Computed values

MoO2Cl2 on Mo3Si(110) with Si termination and an H precoverage of 14.8 per nm², supercell area of 1.35 nm²
functional: rev-vdW-DF2
remark: the layer rearranges into a higher form than its reference, and a lower one may exist; an adsorbed state may be short-lived
shortest bond from adsorbate Mo to surface Si: 2.38 Å
shortest bond from adsorbate Mo to surface Mo: 2.72 Å
shortest bond from adsorbate Cl to surface Mo: 2.79 Å
shortest bond from adsorbate O to surface Si: 1.67 Å
shortest bond from adsorbate O to surface Mo: 2.19 Å
longest Mo-Cl bond length within the adsorbate: 2.60 Å